crystal  symmetry  case  method  remark  result
schafarzikite-type MnSb2O4 (210) surface  -  terminated by a half-occupied layer of Mn over SbO2  r²SCAN+U  -  calculated gap at face 1.49 eV
La2AuSn2 intermetallic  C2/m, #12  (001) surface plane, terminated by La over Sn  r²SCAN  -  tensile surface stress averaged over directions 1.5 N/m
BaMn2As2  I4/mmm  (101) surface, ending in half a plane of Ba over Mn, from the bulk band edges  HSE06  -  ionization energy 2.75 eV
cubic GaAs  -  defect pair of a sulfur-for-arsenic substitution and a vacancy on the gallium sublattice  r²SCAN  -  lowest energy found relative to the nearest pair (charge -2, 4.7 Å apart) 0.67 eV
Lu3Ga5O12  Ia-3d  Mg on Ga's site, site 16a at 0 0 0  r²SCAN with HSE06 band edges  further charges may be stable  unpaired electrons (charge 0) 1; unpaired electrons (charge -1) 0.00
zinc-blende BAs  -  interstitial palladium diffusion, q = 0  RPA+ on r²SCAN's orbitals  this method missed its lab check  migration barrier (in all three dimensions) 1.04 eV
barium arsenide Ba3As14  P21/c, #14  tellurium-for-arsenic substitution, at (0.39, 0.56, 0.82) on a 4e lattice site  r²SCAN+rVV10 with HSE06 band edges  -  zero phonon line (hole capture at charge 0) 1.12 eV; relaxation energy (hole capture at charge 0) 0.26 eV; mean phonon energy (hole capture at charge 0) 17 meV; lower bound on the Huang Rhys factor (hole capture at charge 0) 15.5; classical barrier to nonradiative capture (hole capture at charge 0) 0.72 eV; emission peak if radiative (hole capture at charge 0) 0.86 eV
MnPt2Cu  P4/mmm  (001) surface, ending in MnCu over 2 Pt  r²SCAN  -  work function 3.95 eV
copper magnesium gallium selenide CuMg2GaSe4  I-42m, #121  lithium-for-magnesium substitution  r²SCAN with HSE06 band edges  further charges may be stable  transition level above valence band (0/-1) 0.49 eV; transition level below conduction band (0/-1) 1.72 eV
HgIn4P4S  R3m  O on P's site, site 3a at 0 0 0.05  r²SCAN+rVV10 with HSE06 band edges  -  transition level above valence band (+1/-1) 1.04 eV; transition level below conduction band (+1/-1) 0.13 eV
rubidium yttrium oxide RbYO2  R-3m, #166  hydrogen at an interstitial site  r²SCAN with HSE06 band edges  -  transition level above valence band (+1/-1) 3.64 eV; transition level below conduction band (+1/-1) 1.52 eV
Zn3P2S8  P-4n2  interstitial S, in the growth that favours it most  r²SCAN with HSE06 band edges  further charges may be stable  formation energy with Fermi level in mid gap 1.23 eV
ScAsS (001) surface  Pnma, #62  terminated by Sc over S  r²SCAN  -  calculated gap at face 0.19 eV
CaY2ZrO6  R3  Y vacancy, site 3a at 0 0 0.72  r²SCAN with HSE06 band edges  -  emission width at 300 K (electron capture at charge -2) 0.67 eV
SiP2  Pnma, #62  -  HSE06  -  calculated layer band gap 2.24 eV
titanium platinum tin silicide Ti2Pt2SnSi  Pm, #6  nitrogen-for-silicon substitution, 1a site (0.25, 0, 0.24), most favorable growth conditions for the defect  r²SCAN with HSE06 band edges  further charges may be stable  formation energy with Fermi level at valence band top (charge +1) 5.77 eV; formation energy with Fermi level at valence band top (charge 0) 6.03 eV; formation energy with Fermi level at valence band top (charge -1) 6.11 eV; formation energy with Fermi level at valence band top (charge -2) 6.85 eV; formation energy with Fermi level at valence band top (charge -3) 7.90 eV
strontium titanium oxide SrTiO3  R-3c, #167  hydrogen at an interstitial site, under the most favorable growth conditions for the defect  r²SCAN with HSE06 band edges  By its imaginary polar vibration the perfect crystal would distort at 0 K, and these numbers are for the undistorted form  formation energy with Fermi level at valence band top (charge +1) -1.22 eV; formation energy with Fermi level at valence band top (charge 0) 2.18 eV
Ba3(VO)2(PO4)4  P-1, #2  carbon-for-oxygen substitution, Wyckoff position 2i (0.05, 0.48, 0.13)  r²SCAN with HSE06 band edges  further charges may be stable  zero phonon line (hole capture at charge +1) 1.94 eV; relaxation energy (hole capture at charge +1) 0.89 eV; mean phonon energy (hole capture at charge +1) 88 meV; lower bound on the Huang Rhys factor (hole capture at charge +1) 10.1; classical barrier to nonradiative capture (hole capture at charge +1) 0.31 eV; emission peak if radiative (hole capture at charge +1) 1.05 eV
argutite (GeO2)  -  lithium at an interstitial site  HSE06  -  transition level above valence band (+1/0) 3.71 eV; transition level below conduction band (+1/0) 0.02 eV
1T-ZrS2  -  vacancy on the sulfur sublattice, under the most favorable growth conditions for the defect  r²SCAN+rVV10 with HSE06 band edges  further charges may be stable  formation energy with Fermi level at valence band top (charge +2) -0.29 eV
Sr6YAl(BO3)6  R-3, #148  nitrogen-for-oxygen substitution, 18f site, fractional coordinates 0.03, 0.87, 0.15  r²SCAN with HSE06 band edges  -  unpaired electrons (charge +1) 0.00; unpaired electrons (charge 0) 1; unpaired electrons (charge -1) 0.00
thallium bismuth telluride TlBiTe2  R-3m, #166  hydrogen at an interstitial site, under the most favorable growth conditions for the defect  r²SCAN+rVV10 with HSE06 band edges  -  formation energy with Fermi level in mid gap 1.68 eV
sodium ruthenium oxide Na2RuO3  C2/c, #15  (111) surface plane, terminated by O over O and Na3Ru  r²SCAN  -  surface energy 1.15 J/m²
Sc2WO6  P42/mnm  (110) surface, ending in O over 2 O  r²SCAN  -  surface energy 0.96 J/m²